Computed values

crystal & space group & case & theory & remark & result \\
\hline
polar o-Hf$_{0.5}$Zr$_{0.5}$O$_{2}$ with 3.12% of the cations replaced by Mg and 1.56% of the O sites left vacant as compensation & - & epitaxial constraint: polar phase (001), biaxial strain +1%, orientation of lowest energy for this phase, 1 SQS, Zr$_{16}$Hf$_{15}$MgO$_{63}$ & r²SCAN+rVV10 & - & mean Bader charge on Mg atoms 1.77 e; mean Bader charge on Hf atoms 2.73 e; mean Bader charge on Zr atoms 2.69 e; mean Bader charge on O atoms -1.36 e \\
amorphous In-Ga-Zn oxide (In:Ga:Zn = 1:4:1) & - & O atom (bonded to 3 Ga; 3.82 Å from the defect) at an O vacancy holding one H (charge +1; as H on metal; the missing O was bonded to 2 Ga and 1 Zn; nearest metals Ga at 1.7 Å, Ga at 2.2 Å, Zn at 2.7 Å, Ga at 2.9 Å and Ga at 3.5 Å) & r²SCAN & such values missed their lab check; a learned potential made the glass & ¹⁷O C_Q 5.81 MHz; asymmetry parameter η of the electric field gradient tensor 0.29 \\
2H-molybdenum(IV) telluride & - & Ir$_{Mo}$, best-case growth conditions for incorporation, μ_Ir = -0.79 eV and μ_Mo = -0.69 eV with the elemental standard states as zero & r²SCAN+rVV10 with HSE06 band edges & the defect may not keep this charge in a larger cell; not checked against measurements & formation energy in the -3 charge state with the Fermi level at the valence band maximum 5.76 eV \\
hexagonal dipalladium silicide & P$\bar{6}$2m, No. 189 & Ge$_{Si}$, lowest-energy inequivalent site & r²SCAN & not checked against measurements & dissolution energy of Ge with elemental bulk Ge and Si as reference states 0.38 eV \\
beta-Ga2O3 & C2/m & Mo on Ga's site, on the Ga site with 4 O neighbours at a mean 1.84 Å, net spin 0 μB at charge +3 and 1 μB at charge +2, in a metastable form at charge +2 & HISS & the host also self-traps holes; such values missed their lab check & vertical emission energy for radiative capture of a hole by the defect in charge state +2 0.76 eV; vertical photoionisation energy for hole release from charge state +3 3.48 eV \\
the reaction CCHCHCHC* → CHCHCHC* + C* on Al/Cu-terminated θ-CuAl2(101) & - & - & harmonic transition-state theory on optB88-vdW//rev-vdW-DF2 & the same calculation in rev-vdW-DF2 missed its lab check on barriers; the surface itself rearranges & log10 k$_{f}$(200 °C) in s⁻¹ 1.1; log10 k$_{f}$(300 °C) in s⁻¹ 3.2; log10 k$_{f}$(400 °C) in s⁻¹ 4.8; base-10 logarithm of the per-site reverse rate constant in s⁻¹ at 300 °C and unit coverages 6.8 \\
HfH(NH$_{2}$)F on the mixed hafnium/nitrogen-terminated HfN (100) surface & - & - & optB88-vdW//rev-vdW-DF2 & the same calculation in rev-vdW-DF2 missed its lab check & E$_{f}$ (vs. Hf(s), HF(g), NH$_{3}$(g), H$_{2}$(g)) -4.29 eV \\
amorphous In-Zn oxide (In:Zn = 1:1) & - & O atom (bonded to 2 In and 2 Zn; 3.26 Å from the defect) at interstitial H (charge -1; as H on metal; nearest metals Zn at 1.6 Å, In at 2.0 Å, Zn at 2.4 Å, Zn at 2.7 Å and Zn at 3.1 Å) & LAK on r²SCAN geometries & such values missed their lab check; a learned potential made the glass; usually not the lowest form at this charge; includes a lasting rearrangement of the glass & ¹⁷O C_Q 1.99 MHz \\
the aqueous cleavage of the Si-N bond of Si(NHSiH3)3-NH2 (a cluster model of silicon nitride) by water (helped by H2PO4⁻) & - & 3 further explicit waters, etchant at 1 mol/L, an alternative to the lowest path found, associative path & ωB97M-V/SMD//B3LYP-D4 & this method missed its lab check; ωB97M-V's Si-N barriers are far below those from measured etch rates & effective activation Gibbs energy at 25 °C (maximum rise above the lowest preceding minimum, reactants included) 54.8 kJ mol⁻¹ \\
CoCl$_{2}$(ad) → CoCl(ad) + Cl(ad) on Co/Si-terminated CoSi(100) precovered with N(CH$_{3}$)$_{2}$ at 3.4 × 10¹⁴ cm⁻² & - & periodic surface cell of 1.17 square nanometres & harmonic transition-state theory on rev-vdW-DF2 & this method missed its lab check on clean surfaces' barriers & log10 k$_{f}$(200 °C) in s⁻¹ 8.5; log10 k$_{f}$(300 °C) in s⁻¹ 9.3; log10 k$_{f}$(400 °C) in s⁻¹ 9.9; base-10 logarithm of the per-site reverse rate constant in s⁻¹ at 300 °C and unit coverages 3.6; log10 of the probability of reaction per impinging gas molecule at 300 °C, provided the layer does not block it 0.0 \\
α-quartz SiO2 & P3221 & C on Si's site next to Zr on Si's site, charge +1, spin 1/2, about C1 symmetry, nucleus: Zr with 4 O at 1.90 to 2.07 Å, part of the defect, 2.98 Å from the atom with the most spin & r²SCAN on HSE06 geometries & the isotropic part lacks core polarization; in a test radical the isotropic part was over 25% off the all-electron value & ⁹¹Zr anisotropic hyperfine coupling constant b (A∥ = a + 2b) -0.07 MHz \\
wurtzite gallium(III) nitride & P6$_{3}$mc, No. 186 & In$_{Ga}$-Li$_{Ga}$ associate, net charge 0, spin quantum number 1, approx. C1 local symmetry & PBEsol on HSE06 geometries & - & net spin magnetization summed over all Ga sites 0.00 electrons; net spin magnetization summed over all In sites 0.00 electrons; net spin magnetization summed over all Li sites 0.04 electrons; net spin magnetization summed over all N sites 1.95 electrons \\
P in-diffusion saddle point at the (111)-oriented Rh surface & - & P coverage 1.8 nm⁻², path between the lowest-energy surface site and the lowest-energy site at 2.15–4.3 Å depth & rev-vdW-DF2 & the saddle leads to a state with a displaced host atom & P height above the topmost atoms of the clean surface -1.01 angstrom; minimum P–Rh interatomic distance 2.19 angstrom; P Bader charge 0.40 e \\
m-hafnium dioxide & - & In$_{Hf}$-H$_{i}$ associate, charge +1, spin 1/2, about C1 symmetry, nucleus: O with 2 Hf at 2.06 to 2.09 Å and 1 In at 2.07 Å, 2.72 Å from the atom with the most spin & PBEsol on HSE06 geometries & - & isotropic hyperfine parameter a for ¹⁷O -4.82 MHz; anisotropic ¹⁷O hyperfine coupling constant b (A∥ = a + 2b) -6.04 MHz; oxygen-17 quadrupole coupling constant (QCC) -2.73 MHz; atomic spin population (Voronoi partitioning) 0.037 electrons \\
gaseous Sc(vinyl)3 & - & name: trivinylscandium & ωB97M-V//ωB97X-D3(BJ) & - & energy of the rearranged cation relative to the cation at the neutral geometry -3.84 eV \\
gaseous Cd(OH)2 & - & name: dihydroxocadmium & G0W0@ωB97X-D3(BJ)//ωB97X-D3(BJ) & not checked against measurements & binding energy of the occupied level numbered 8 from the HOMO, degenerate sets counted once 29.6 eV \\